First-principles data

trigonal Cd3S2Se (No. 164)
functional: PBE+D3(BJ)
mean atomic volume: 21 Å³/atom

trigonal VMoCSi (No. 156)
functional: MACE-MPA-0 (machine-learned potential)
mean atomic volume: 12 Å³/atom